Q: What does r²SCAN give for a B-on-Mg substitution adjacent to a missing O atom in magnesia (in the q = +1 charge state)?
A: The Bader charge of O (mean over 2 atoms 2.0 Å from the defect's centre) is -1.68 e, the Bader charge of Mg (mean over 2 atoms 2.1 Å from the defect's centre) is 1.65 e, the Bader charge of Mg (mean over 2 atoms 2.5 Å from the defect's centre) is 1.66 e, the Bader charge of O (one atom 2.7 Å from the defect's centre) is -1.66 e, the Bader charge of O (mean over 2 atoms 2.9 Å from the defect's centre) is -1.63 e and the Bader charge of Mg (one atom 3.0 Å from the defect's centre) is 1.65 e.